Calculated properties

compound & symmetry & case & functional & remark & result \\
\hline
W & Im-3m & Ru on W's site next to a vacancy of W, in the lowest form on its migration path & r2SCAN & the same calculation in PBEsol missed its lab check & minimum principal component of the elastic dipole tensor (positive = expansive) -15.6 eV; intermediate eigenvalue of the elastic dipole tensor (positive for lattice expansion) -15.0 eV; largest principal value of the elastic dipole tensor (positive for lattice expansion) -15.0 eV \\
dissociation of Mo(NH)I$_{3}$* into MoI$_{3}$* and NH* on Mo/N-terminated β-Mo$_{2}$N(001) & - & - & RPBE//rev-vdW-DF2 & the program warned about an electronic state; only an estimate, as no saddle converged & activation barrier relative to the adsorbed reactant 1.28 eV \\
hydrogen interstitial in a-InGaZnO$_{4}$ & - & defect charge +1, OH group bound through O to two Ga (2.02, 2.08 Å) and one Zn (2.02 Å), next-nearest O at 2.23 Å from H & r2SCAN & a learned potential made the glass; this method's wavenumbers just missed their lab check & ω(O-H), harmonic stretch 3677 1/cm; O–H bond length 0.970 Å; net Bader charge of H 0.61 e \\
gaseous TaCl4(acac)⁺ & - & doublet, cation of: (acetylacetonato)tetrachlorotantalum & ωB97X-D3(BJ) & - & ∠(Cl–Ta–O)_max 168 deg; O–Ta–O interatomic angle 77 deg \\
reaction [Ru(C$_{3}$H$_{4}$N$_{2}$)(H$_{2}$O)$_{5}$]³⁺ + C$_{3}$H$_{4}$N$_{2}$ ⇌ [Ru(C$_{3}$H$_{4}$N$_{2}$)$_{2}$(H$_{2}$O)$_{4}$]³⁺ + H$_{2}$O in aqueous solution & - & ligand, in any protonation state: imidazole & PBE0-D3(BJ)/SMD//B3LYP-D4 with no outer waters & the same calculation in ωB97M-V/SMD missed its lab check; the method's mean absolute error on like measurements is 8.8 log units & base-10 logarithm of the binding constant K at 25 °C 12.2 \\
Rh(111) with adsorbed TiCl$_{4}$ and no other surface species or termination layer & - & 1.01 intact molecules per nm² & r²SCAN+rVV10 & - & adsorbate net charge from Bader analysis -0.52 e; Δφ upon adsorption -0.25 eV \\
layered hexagonal AlN co-doped with 16.7 cat% Mg and 8.33 cat% Ta, held flat & - & fully relaxed Al$_{36}$Mg$_{8}$Ta$_{4}$N$_{48}$ supercell, one special quasi-random structure & PBEsol & not checked against measurements & energy difference from the wurtzite phase, E − E$_{wurtzite}$ 92.7 meV per formula unit \\
CH$_{2}$C* dissociation into CH$_{2}$* and C* on Ru(0001) & - & - & harmonic transition-state theory on rev-vdW-DF2 & this method missed its lab check on barriers & log10 of the forward rate constant in s⁻¹ at 200 °C -1.6; log10 of the forward rate constant in s⁻¹ at 300 °C 1.0; log10 of the forward rate constant in s⁻¹ at 400 °C 2.8; 300 °C reverse rate constant per site at unit coverages, log10(k/s⁻¹) 1.7 \\
an isolated pair of neutral B and Cd atoms & - & lowest electronic state found, classical scattering by the repulsive part of the potential, by centre-of-mass energy & scalar-relativistic PBE0 & not checked against measurements & σ$_{MT}$(E = 100 eV) 2.48 Å²; σ$_{MT}$(E = 300 eV) 1.42 Å²; σ$_{MT}$(E = 1000 eV) 0.658 Å²; σ$_{MT}$(E = 3000 eV) 0.281 Å² \\
gas-phase dissociation Al(OAc)3⁺ (rearranged) → Al(OAc)2⁺ + OAc & - & - & ωB97M-V//ωB97X-D3(BJ) & not checked against measurements & fragmentation energy at 0 K 1.83 eV \\
α-Al2O3 & R-3c & C on Al's site next to N on O's site, charge +1, spin 1/2, about C1 symmetry, nucleus: Al with 5 O at 1.84 to 1.97 Å and 1 N at 2.05 Å, 2.05 Å from the atom with the most spin & DD-PBE0 on HSE06 geometries & this charge is never the stable one & aluminum-27 nuclear quadrupole coupling eQV_zz/h 4.38 MHz; integrated spin magnetization in the atom's Voronoi volume 0.000 electrons \\
single-atom Bi on a free-standing graphene monolayer with a C divacancy & - & at its landing site & r²SCAN+rVV10 & - & q$_{Bader}$(Bi) 1.14 e; μ_Bi (Hirshfeld) 0.02 μB; net spin magnetization 1 μB; minimum Bi–C distance 2.28 Å \\
O diffusion along the coincidence interface of Mo(110) with Ti-terminated TiN(111) & - & 14:13 supercell match, relative rotation 0.8°, with the strain (0.2% and -2.7%) applied to TiN & RPBE & the same calculation in r2SCAN missed its lab check; an idealized interface; the saddle lies below the minimum in this method, so it's no true barrier & change in diffusion activation energy from bulk to boundary (direction of lowest activation energy) 1.65 eV; activation enthalpy of s·δ·D$_{gb}$ relative to volume diffusion, lowest-energy direction -1.41 eV \\
polar orthorhombic (Pca21) ZrO2 with Al on 9.38% of the cation sites and V on 9.38% of the cation sites & - & stress-free, one quasi-random Zr26Al3V3O64 cell, single domain, axis 1 the long one and 3 along the polarization as counted from fluorite & r²SCAN+rVV10 & the polar phase is strongly distorted; functionals disagree widely & frozen-ion piezoelectric constant e33 0.48 C/m2; internal-strain contribution to the piezoelectric constant e33 -1.49 C/m2 \\
rock salt GaN with Zn on 33.3% of the cation sites and Ta on 16.7% of the cation sites & - & stress-free, one quasi-random Ga24Zn16Ta8N48 cell & r²SCAN+rVV10 & - & ECN(Ga) 5.6; mean interatomic distance from Ga to its bonded neighbors 2.102 Å; ECN(Ta) 5.5; mean interatomic distance from Ta to its bonded neighbors 2.081 Å; ECN(Zn) 5.7; mean interatomic distance from Zn to its bonded neighbors 2.195 Å \\
dissociative electron attachment to gas-phase RhF(OH) producing RhF⁻ and OH & - & - & CCSD(T)//ωB97X-D3(BJ) & not checked against measurements; a ground state's spin is unsure & E$_{th}$ (thermochemical, 0 K) 2.15 eV \\